Simulation summary

| Crystal | Symmetry | Case | Method | Remark | Result | lab value |
|---|---|---|---|---|---|---|
| (335)-oriented Ni surface | Fm-3m, cubic | unreconstructed, vicinal to (111) | RPBE on rescaled PBEsol geometries | not checked against measurements | work function Φ 4.6 eV | Ni (A1 (fcc), Fm-3m): work function = 5.01 eV (photoelectric emission) |
| Ir | Fm-3m, cubic | cleavage fracture on a (111) plane decorated with Os_Ir substitutional defects, 3.91 Os per nm² or 1 per 4 primitive cells of the plane, neutral cell, cut between atomic planes 2.22 Å apart, with Os on the relaxed surface after cleaving | r2SCAN meta-GGA | - | work function Φ (of the face with Os) 5.5 eV | - |
| TaN | P-6m2 | cleavage through a sheet of O on N sites in the (10-10) plane, WC-type structure, 2.95 O per nm² or 1 per 4 primitive cells of the plane, neutral cell, cut between atomic planes 1.70 Å apart, with N outermost on one side and Ta on the other, with O on the relaxed surface after cleaving | r2SCAN meta-GGA | r2SCAN probably overstates the clean faces' magnetism; the clean faces are a reconstruction, which may need heat to form | work function Φ (of the face with O, on the side cut with N outermost) 4.5 eV | - |
| Pt | Fm-3m | (11 -1 1) surface, unreconstructed, vicinal to (100) | DFT (PBEsol) | not checked against measurements | work function Φ 5.8 eV | - |
| (100)-oriented Co surface | Fm-3m, cubic | unreconstructed | RPBE on rescaled PBEsol geometries | not checked against measurements | work function Φ 4.4 eV | Co (fcc, Fm-3m): work function = 5 eV |